DFT results

formula & symmetry & system & functional & result \\
\hline
Mn3NiN & P4/mmm, tetragonal & - & PBE & density of states within about 0.2 eV of the Fermi level 0.877 states/eV per atom; spin polarisation near the Fermi level 54.27 %; largest spin moment on one atom 2.754 μB \\
InGaS2 & P-6m2 & -1.5% uniaxial strain along [1-100] & PBE+D3(BJ) & hole mass (harmonic mean over directions) 0.366 m_e; energy relative to the unstrained cell 1.477 meV/atom; uniaxial stress, positive in tension -1.210 GPa \\